First-principles data

Within HSE06 with spin–orbit coupling, the InP/Cd0.125Mg0.875Se heterojunction, strained to InP (110) is found to have a hole barrier from the first layer into the second of 1.166 eV, a calculated first layer's gap of 1.384 eV and a calculated second layer's gap of 3.155 eV.
F-43m CuBr(110) on P-4m2 AlGaAs2(100) [zincblende (110)] was studied in r2SCAN+rVV10 with dielectric-dependent hybrid r2SCAN band edges (remark: not checked against measurements), where its valence offset (film less substrate) equals -0.86 eV and its conduction offset (film less substrate) equals -0.04 eV.
Sn_Ge or Sn_Si at the interface between Si and the Si0.75Ge0.25(001) substrate (at a coverage of 1.66 × 10¹⁴ atoms cm⁻²) was studied in DFT (r2SCAN) (remark: the alloy is an ordered stand-in), where its energy relative to the main interface site (in place of Si, in the second atomic layer of Si) equals 0.00 eV and its energy relative to the main interface site (in place of Si, in the interior of Si) equals 0.02 eV.
Within r2SCAN with HSE06 band edges, TiPt3 on SiGe(001) (remark: this method failed its lab check) is found to have an electron barrier of 0.64 eV and a hole barrier of 0.40 eV.
Within r2SCAN+rVV10 with HSE06 band edges, the 1T-TaSe2/1L-ZrS3 contact (remark: this method failed a lab check: a barrier's change between two contacts, against spectra) is found to have an electron barrier of 0.421 eV and a hole barrier of 1.602 eV.
Within DFT (r2SCAN), BeCu deposited on GaN (0001) is found to have an interface energy of 0.23 J/m².
Within DFT (r2SCAN), Cu_i at the CoSi2(001)/Si(001) interface, 7-fold model (at a coverage of 0.84 × 10¹⁴ atoms cm⁻²) (remark: another sort of site lies lower; an idealized interface; this method failed its lab check) is found to have a shift of the electron barrier (doped less clean) of 0.00 eV.
Within r2SCAN+rVV10, F-43m CdSe(110) on F-43m GaSb(110) is found to have a valence offset (film less substrate) of -1.33 eV.